Computed values

bare W(110), surface W atom (bonded to 10 W, and to N and F of the adsorbate; 0.1 Å above the adsorbate-free surface's top heavy atom; one of 2 alike) beside reacted NF3 (split into N (on W) and 3 × F (on W)), coverage 0.88 per nm² by RPBE ΔSCF on r2SCAN+rVV10 geometries (remark: its lab check passed, but had no case like this; other products may be lower) -> W 4f7/2 core-level binding energy relative to E_F (calibrated against one experimental peak) 31.49 eV, W 4f7/2 relative binding energy (substrate line set to zero) 0.10 eV